DFT-r2SCAN gives vacancy-mediated Cr diffusion in Ni3Si (Pm-3m, cubic) (on Ni's site, paired with a vacancy of Ni, rich limits set by the pure elements or spontaneous vacancies, ignoring other compounds) (remark: this method missed its lab check; an upper bound; diffusion in real samples may be far faster) an Ea for diffusion, equilibrium cv, Ni-rich of 2.60 eV and an Ea for diffusion, equilibrium cv, Si-rich of 2.02 eV.
DFT-r2SCAN gives Bi at the Hf position in hafnon (HfSiO4) (net spin 1 μB at charge 0 and 0 μB at charge -1) (remark: such values missed their lab check) an emission bandwidth at 0 K for electron capture by a center of charge 0 of 0.58 eV.
PBEsol ΔSCF on r²SCAN+rVV10 geometries predicts that a surface W atom (bonded to 10 W, and to N of the adsorbate; 0.1 Å above the adsorbate-free surface's top heavy atom) beside intact adsorbed NF3 on W(110) (clean surface) (coverage 0.88 per nm²) (remark: its lab check passed, but had no case like this; at best metastable, as a reacted form is lower) has a W 4f7/2 core-level binding energy relative to EF (calibrated against one experimental peak) of 31.21 eV and a W 4f7/2 core-level shift with respect to the substrate line of -0.18 eV.
transition-state theory on r²SCAN+rVV10 gives the reaction Ge-O-H* + GaMe3 → Ge-O-GaMe2* + CH4 (next cycle's ligand exchange; following O-H* + GeCl4 → O-GeCl3* + HCl and then O-GeCl3* + H2O → O-GeCl2(OH)* + HCl and then O-GeCl2(OH)* + H2O → O-GeCl(OH)2* + HCl and then O-GeCl(OH)2* + H2O → O-Ge(OH)3* + HCl; the grafted Ge is bonded to one O of the surface) on α-cristobalite SiO2(101) at a hydroxyl coverage of 4.9 nm⁻² (one OH per silanol Si) (1.63 nm² cell) (remark: this method missed its lab check on barriers) a log10 of the number of barrier crossings per second per free site from the gas at 1 Torr and 100 °C of 2.0, a log10 of the number of barrier crossings per second per free site from the gas at 1 Torr and 200 °C of 1.5, a log10 of the number of barrier crossings per second per free site from the gas at 1 Torr and 300 °C of 1.3, a log10 of the number of barrier crossings per second per free site from the gas at 1 Torr and 400 °C of 1.1, a base-10 log of the elementary-step rate constant, in s⁻¹, from the adsorbed initial state at 100 °C of 4.0 and a base-10 log of the elementary-step rate constant, in s⁻¹, from the adsorbed initial state at 200 °C of 5.8.
LAK on r²SCAN geometries gives an In atom (bonded to 6 O; 2.64 Å from the defect) at interstitial H (charge -1; as a hydroxyl; nearest metals In at 2.6 Å, In at 2.6 Å, In at 2.6 Å, Ga at 2.7 Å and Zn at 2.9 Å) in amorphous 5:1:6 indium-gallium-zinc oxide (remark: such values missed their lab check, which had only other elements; a learned potential made the glass; it may ionize in a larger cell; metals trap two of the electrons, and in HSE06 such forms are almost never as stable as charge +1; includes a lasting rearrangement of the glass) a ¹¹⁵In quadrupolar coupling constant C_Q of -322 MHz.
ωB97X-D3(BJ) gives the transition state of the gas-phase protolysis Sb(N(CH3)2)3 + CH3OH → Sb(N(CH3)2)2(CH3O) + HN(CH3)2 (singlet path) an interatomic distance R(Sb-N) of the cleaving bond of 2.17 Å, a MBO of the breaking Sb–N bond of 0.65, an interatomic distance R(H-O) of the cleaving bond of 1.28 Å, a MBO of the breaking H–O bond of 0.44, an interatomic distance R(Sb-O) of the incipient bond of 2.47 Å and a forming-bond Sb-O Mayer BO of 0.33.
DFT-r2SCAN gives a defect pair of a H interstitial and N at the O position in c-In2O3 (net spin 1 μB at charge +3 and 0 μB at charge +2, in a metastable form at charge +3) (remark: it has rearranged away from the named sites; one charge is never the lowest (negative U); the pair isn't bound at some charges; one charge would lose its carrier to a band; such values missed their lab check) a Franck–Condon energy EFC in final charge state +2, from the ground-state geometry of initial charge state +3 of 1.21 eV.
DFT-r2SCAN gives a defect pair of the N vacancy and antisite B on the N sublattice in h-BN (at the measured lattice, charge +1) (remark: leaves out electrons in basins with no nucleus) a B Bader charge (one atom, 2.5 Å from the defect center) of 1.49 e, a B Bader charge (one atom, 2.7 Å from the defect center) of 1.44 e, a B Bader charge (one atom, 3.2 Å from the defect center) of 2.22 e, a N Bader charge (one atom, 3.2 Å from the defect center) of -2.22 e, a N Bader charge (one atom, 3.3 Å from the defect center) of -2.22 e and a mean Bader charge per atom for 2 N atoms lying 3.4 Å from the defect center of -2.21 e.